First-principles data

[Ga(CH$_4$N$_2$O)(H$_2$O)$_5$]3+ in water, octahedral, singlet, ligand bound by 1 carbonyl O; ligand, in any protonation state: urea
functional: B3LYP-D4/C-PCM with 12 explicit outer waters
mean bond length from Ga to the ligand's carbonyl O: 1.974 Å
mean Ga–O(water) bond distance: 2.006 Å
number of hydrogen bonds donated to outer-sphere water molecules: 10
no. of H-bonds accepted from outer H₂O: 2

monoclinic zirconia in P2$_1$/c, substitutional tungsten impurity at the zirconium site, total magnetic moment 0 μB for q = +2 and 1 μB for q = +1
functional: HISS + one-dimensional multiphonon theory with HSE06 coupling
remark: other routes probably dominate; such values missed their lab check badly, and real capture can be far faster
σ$_n$ (direct multiphonon, 300 K, q = +2): 5.3e-20 cm²

wurtzite Al$_{0.67}$Sc$_{0.33}$N with 6.25% Mg on the cation sublattice compensated by V_N on 2.08% of N sites, cell and ions relaxed to zero stress, single Al$_{29}$Sc$_{16}$Mg$_3$N$_{47}$ SQS cell
functional: r²SCAN+rVV10
ε$_⊥$(0) relative to c at fixed strain: 9.58
ε$_∥$(0) for E ∥ c at fixed strain: 13.40

polycrystalline IrAl (CsCl structure) interconnect line with a 1 nm insulating liner, trench twice as deep as wide, 295 K, diffuse walls, no grain boundaries
functional: r²SCAN + a Boltzmann-Landauer line model
remark: not checked against measurements; some of the line model's inputs missed their lab checks; the functionals differ widely on the bulk resistivity
line resistance (12 nm trench width): 986 Ω/μm

the reaction Ti(CH2)* → Ti* + CH2* on N/Ti-terminated TiN(100)
functional: RPBE//rev-vdW-DF2
activation energy (E$_a$) relative to the adsorbed reactant state: 2.05 eV

hexagonal La2O3 in P-3m1, Sn on La's site, charge +1, on the O site with 4 La at 2.37 to 2.45 Å, atom: O with 1 Sn at 2.19 Å and 4 La at 2.61 to 2.86 Å, 2.2 Å from the defect
functional: DFT (r2SCAN)
O Bader charge q (ground state): -1.39 e
change in O Bader charge relative to the perfect crystal: 0.05 e

chlorinated monoclinic HfO$_2$ (-111) slab, with terminal Cl at 2.3 per nm² and bridging Cl at 6.9 per nm², etch step *HfCl3 + HCl(g) → *HfCl3-Cl + H (on 1 O) (HCl splitting its H-Cl bond), lateral cell area of 1.31 nm²
functional: transition-state theory on rev-vdW-DF2//r²SCAN+rVV10
remark: not checked against measurements; includes the strain of a crowded layer
log10 of the rate of passing over the activation barrier in s⁻¹ per available site, gas reactant at 1 Torr, 25 °C: -17.4
log10 of the rate of passing over the activation barrier in s⁻¹ per available site, gas reactant at 1 Torr, 250 °C: -9.0
log10 of the rate of passing over the activation barrier in s⁻¹ per available site, gas reactant at 1 Torr, 600 °C: -4.4
log10 k (k in s⁻¹) at 25 °C, starting from the adsorbed state: -11.9
log10 k (k in s⁻¹) at 250 °C, starting from the adsorbed state: -2.0

zinc sulfide in F-43m, (111) surface, asymmetric Zn/S-terminated (1×1) slab, 18.7 Å thick, cut across a 2.34 Å interlayer gap and relaxed
functional: DFT (r2SCAN)
remark: may depend on the slab's thickness
work function φ (on the side cut with Zn outermost): 3.0 eV
work function φ (on the side cut with S outermost): 7.5 eV

diamond cubic Si in Fd-3m, Cr on Si's site, charge -1, spin 3/2, about C3v symmetry, nucleus: Si with 4 Si at 2.34 to 2.36 Å, 5.86 Å from the atom with the most spin, mean of 3 alike
functional: hybrid DFT (HSE06)
remark: the isotropic part lacks core polarization
²⁹Si isotropic hyperfine coupling constant: -3.02 MHz
axial component b of the ²⁹Si hyperfine tensor (A∥ = a + 2b): -0.25 MHz

gold in Fm-3m, substitutional Zn on the Au site at the maximum of the generalized stacking fault energy (GSFE) curve for 1/6[11-2] slip on the (111) plane
functional: PBEsol on r²SCAN geometries
remark: not checked against measurements
segregation energy at the site closest to the fault plane (negative = bound): -0.005 eV
E$_{seg}$ at the most stable site near the fault, negative for binding: -0.015 eV

perovskite SrTiO3, (111) film at +3% biaxial strain, space group Cc, pseudocubic axes a ≤ b ≤ c, single domain at 0 K and fixed strain
functional: r²SCAN+rVV10 with PBEsol's Born charges and ε∞
remark: this method missed its lab check; the cell is polar, so this may be a frozen ferroelectric's response; r2SCAN+rVV10 missed a lab check of how strain shifts anatase's soft mode; omits the quantum motion that keeps real SrTiO3 non-polar
out-of-plane induced polarization at 1 MV/cm (softer sense): 5.84 μC/cm²
ESD (1 MV/cm, field normal to film, softer sense): 3.00 J/cm³

InGaZnO$_4$ in the amorphous phase, Zn atom (neighbours O at 1.94, 2.00 and 2.00 Å; H at 1.61 Å; nearest metal Ga at 2.81 Å; 1.61 Å from the defect) at an O vacancy holding one H (charge -1; as H on metal; the missing O was bonded to 1 In, 1 Ga and 1 Zn; nearest metals In at 1.6 Å, Ga at 1.7 Å, Zn at 2.5 Å, Zn at 2.7 Å and Ga at 3.7 Å)
functional: LAK ΔSCF on r²SCAN geometries
remark: not checked against measurements; a learned potential made the glass; metals trap two of the electrons, and in HSE06 such forms are almost never as stable as charge +1; without the cell's charged background, about 0.2 eV higher per unit of positive charge
Zn 2p core-level shift (CLS) from the mean Zn binding energy in the pristine film: 0.24 eV

interstitial O near the interface of SiO2 on Si(001) under 1.5% biaxial compression, 0.1 Å deep in the Si from interface 1, bonds to 2 Si at charge 0 vs. 2 Si at charge -2
functional: hybrid DFT (HSE06)
remark: one site in one model; shallow levels aren't counted
single stable charge state over the full range of E$_F$ in the Si gap: 0.00 e

Pd$_5$AgP in P4/mmm, (111) surface orientation, in-plane transport direction orthogonal to [1-10], no grain boundaries, purely diffuse surface scattering
functional: r²SCAN + a Boltzmann size-effect model
remark: not checked against measurements; its bulk resistivity comes from a calculation that missed its lab check
electrical resistivity as a 5 nm thin film at 295 K: 23.1 μΩ-cm
electrical resistivity as a 10 nm thin film at 295 K: 16.9 μΩ-cm
electrical resistivity as a 20 nm thin film at 295 K: 13.6 μΩ-cm

Al(CH$_3$)I/Mo(111)
functional: rev-vdW-DF2
remark: some starts fell apart, so it may be short-lived
closest Al(ads)–Mo(surf) contact: 2.65 Å
closest C(ads)–Mo(surf) contact: 2.29 Å
closest I(ads)–Mo(surf) contact: 2.79 Å
intra-adsorbate Al–C bond length: 2.19 Å
longest C-H bond length in the adsorbate: 1.12 Å
intra-adsorbate Al–I bond length: 2.84 Å

reaction Al(C2H5)2(dmap)* → Al(C2H5)2* + dmap* on Al/Ni-terminated NiAl(110), dmap: 1-dimethylamino-2-propoxide
functional: optB88-vdW//rev-vdW-DF2
remark: the same calculation in rev-vdW-DF2 missed its lab check
activation energy (E$_a$) relative to the adsorbed reactant state: 0.83 eV
E$_{TS}$ relative to the gas-phase reactant: -1.03 eV

α-cristobalite SiO2(101) with 4.9 single silanols per nm², surface O atom (bonded to H and Si, and to Ga of the adsorbate; donating an H bond to O; 0.1 Å below the adsorbate-free surface's top heavy atom) beside the adsorbed product of the step O-GaEt2* + H2O → O-GaEt(OH)* + C2H6 (earlier: GaEt3 binds at O-H and loses Et as C2H6), coverage 0.61 per nm²
functional: HSE06 ΔSCF on r²SCAN+rVV10 geometries
remark: its lab check passed, but had no case like this; the product may have lower forms
O 1s core-level binding energy (CLBE, from the surface's pre-adsorption vacuum level, aligned to one measured peak): 539.50 eV
XPS chemical shift of O 1s from the substrate component: 1.55 eV

zinc-blende aluminum arsenide, substitutional bromine impurity at the arsenic site
functional: hybrid DFT (HSE06)
remark: a charge may not be stable
charge-state transition level (2+/+) referenced to the VBM: 1.63 eV
charge-state transition level (2+/+) under the CBM: 0.46 eV
charge-state transition level (+/0) referenced to the VBM: 1.82 eV
charge-state transition level (+/0) under the CBM: 0.27 eV

reaction AgCl(CO)(g) + e⁻ → AgCl⁺(g) + CO(g) + 2e⁻
functional: PBE0-D3(BJ)//ωB97X-D3(BJ)
remark: not checked against measurements
thermochemical onset at 0 K: 11.07 eV

HCO* → CH* + O* on the Si-terminated NbSi$_2$(10-12) surface
functional: harmonic transition-state theory on optB88-vdW//rev-vdW-DF2
remark: the same calculation in rev-vdW-DF2 missed its lab check on barriers
lg(k$_{fwd}$/s⁻¹) at 200 °C: 10.5
lg(k$_{fwd}$/s⁻¹) at 300 °C: 11.0
lg(k$_{fwd}$/s⁻¹) at 400 °C: 11.4

4H-SiC in P63mc, interstitial Ni, 4H polytype, charge +2, spin 1, about C3v symmetry, nucleus: C with 4 Si at 1.91 to 1.98 Å and 1 Ni at 2.09 Å, 2.09 Å from the atom with the most spin, mean of 3 alike
functional: PBEsol on HSE06 geometries
¹³C isotropic hyperfine parameter a$_{iso}$: 14.8 MHz
¹³C anisotropic hyperfine parameter b (A∥ = a + 2b): 4.41 MHz
spin density integrated over the atom's Voronoi cell: 0.070 electrons

(0001) face of beta-Si$_3$N$_4$ bearing 6.0 NH$_2$ and 6.0 NH species per square nanometre, Al atom (bonded to 2 C and Cl, and to N of the surface) of intact adsorbed AlMe2Cl, coverage 0.67 × 10¹⁴ cm⁻²
functional: PBEsol ΔSCF on r²SCAN+rVV10 geometries
remark: its lab check passed, but had no case like this; its calibration, in a metal, may not carry over
Al 2p3/2 core-level binding energy (CLBE, from the surface's pre-adsorption vacuum level, aligned to one measured peak): 76.91 eV

GaAl$_7$N$_8$ in Cm, substitutional molybdenum impurity at the aluminum site, chemically ordered alloy, 4b site, 4 N neighbors, mean bond length 1.89 Å
functional: hybrid DFT (HSE06)
remark: less sure for a partly filled d or f shell; a charge may not be stable; the host's gap may be too narrow
charge-state transition level (-/2-) referenced to the VBM: 5.05 eV
charge-state transition level (-/2-) under the CBM: 0.18 eV

α-Al2O3 in R-3c, interstitial K, in the lowest form on its migration path
functional: hybrid DFT (HSE06)
remark: a rival form or path lies close; not checked against measurements
lowest principal value of the force dipole tensor at defect charge q = +1, Fermi level at the top of the valence band (positive when it dilates the crystal): 32.0 eV
middle principal elastic dipole moment at charge +1, Fermi level at VBM (sign convention: positive expands the crystal): 36.9 eV
highest elastic dipole principal value for the defect with charge +1, Fermi level at the top of the valence band (expansion positive): 50.5 eV

SrTiO$_3$ perovskite containing 1 strontium vacancy and 1 oxygen vacancy per 4 formula units, lowest-energy config. found, stress = 0, SG P1, pseudocubic a ≤ b ≤ c, single domain, 0 K, const. strain
functional: r²SCAN+rVV10 with PBEsol's Born charges and ε∞
remark: this method missed its lab check; functionals disagree over twofold along one direction; functionals disagree on whether it's polar; the cell is polar, so this may be a frozen ferroelectric's response; omits the quantum motion that keeps real SrTiO3 non-polar
mean zero-frequency dielectric permittivity ε(0): 40.3
static k-value in the a direction: 36.5
b-axis static dielectric constant: 64.5
ε$_c$(0): 19.8

NH$_2$/H-terminated AlN(10-10) (one NH$_2$ per surface Al, one H per surface N), reaction N-H* + GaMe3 → N-GaMe2* + CH4 (first ligand exchange), periodic cell with a 0.93 nm² cross section
functional: r²SCAN+rVV10
highest occupied level of the slab relative to the vacuum level before the reaction: -5.27 eV
slab LUMO energy relative to vacuum before the reaction step: -1.13 eV
Δμ$_z$ per cell at the TS relative to the surface before reaction (z along the outward normal): -0.44 e Å

pair of neutral Al and Cd atoms in vacuum, lowest electronic state found, head-on collision, vs. center-of-mass energy
functional: scalar-relativistic ωB97M-V
remark: not checked against measurements
distance of closest approach at 1 eV: 2.144 Å
distance of closest approach at 3 eV: 1.909 Å
distance of closest approach at 10 eV: 1.593 Å
distance of closest approach at 30 eV: 1.297 Å
distance of closest approach at 100 eV: 1.012 Å
distance of closest approach at 300 eV: 0.775 Å

surface reaction CH$_2$N_ads → HCN_ads + H_ads on single-crystal Ru(0001)
functional: non-spin-polarized r²SCAN+rVV10//rev-vdW-DF2 in VASP
remark: the same calculation in rev-vdW-DF2 missed its lab check; these minima needn't be the lowest
forward reaction barrier relative to the local minimum directly before the TS: 0.669 eV
reverse barrier from the local minimum just after the transition state: 0.715 eV

isolated Ti atom on unsupported graphene with a divacancy whose rim has 4 C sites occupied by O
functional: HSE06+rVV10 on r²SCAN+rVV10 geometries
remark: not checked against measurements; leaving the opening costs more; a lower state that displaces an atom of the sheet isn't counted
ΔE‡ for passage through the sheet from the most stable site: 1.74 eV

titanium disilicide in Cmcm, off-stoichiometric, +0.2 at.% Ti
functional: PBEsol + transition-state theory with r²SCAN vibrations
remark: the same calculation in r2SCAN missed its lab check on diffusion in compounds; leaves out a mechanism that could be faster; a lower path may exist
E$_a$ of the net-transport (non-tracer) diffusivity of Si along b at 300 °C: 2.00 eV
log₁₀(D$_b$ / cm² s⁻¹) for net Si transport at 100 °C (non-tracer): -28.9
log₁₀(D$_b$ / cm² s⁻¹) for net Si transport at 300 °C (non-tracer): -19.5
log₁₀(D$_b$ / cm² s⁻¹) for net Si transport at 400 °C (non-tracer): -16.9

CO$_2$* → CO* + O* step on an Ir(111) surface pre-dosed with 5.8 CO per nm², simulation cell of 1.03 nm² in the surface plane
functional: r²SCAN+rVV10//rev-vdW-DF2
remark: the same calculation in rev-vdW-DF2 missed its lab check on clean surfaces' barriers
activation energy (E$_a$) relative to the adsorbed reactant state: 0.64 eV
reverse activation barrier from the separately adsorbed products: 1.33 eV
E$_{TS}$ relative to the gas-phase reactant: 0.35 eV
ΔΔE_TS (covered − clean, each vs. gas phase): 0.19 eV

unimolecular gas-phase decomposition of MoCl(CO)$_2$ to MoCl(CO) + CO
functional: B2GP-PLYP-D3(BJ)//ωB97X-D3(BJ)
remark: not checked against measurements; a ground state's spin is unsure
bond dissociation energy at 0 K: 1.44 eV